Simulation summary

monoclinic BiPd2Ba2 (C2/c) | r2SCAN+rVV10 | 6p-projected electron count per Bi site in the occupied bands: 4.2 | band center ε_6p − E_F of occupied Bi states: -2.36 eV
hexagonal ZnCo5Ge3 (P6_3/mcm) | r²SCAN | mean atoms-in-molecules (AIM) charge on Co: -0.02 e | mean atoms-in-molecules (AIM) charge on Zn: 0.20 e | mean atoms-in-molecules (AIM) charge on Ge: -0.03 e
Mg2Ru5SnSi2 (P4/mbm) | r²SCAN | 3p-projected electron count per Si site in the occupied bands: 2.7 | band center ε_3p − E_F of occupied Si states: -4.23 eV
tetragonal YFrS4 (P4/nbm) | r2SCAN+rVV10 | splitting of the top two valence bands: 0.76 eV